DFT results

[r2SCANh] Ga2MgSSe3 in P1, No. 1, +2% [001] uniaxial strain: theoretical band gap = 3.10 eV
[GGA-PBEsol] BiMn2Na3O6 in C2, No. 5, +2.25% equibiaxial strain in (001), other strain components zero: theoretical band gap = 1.07 eV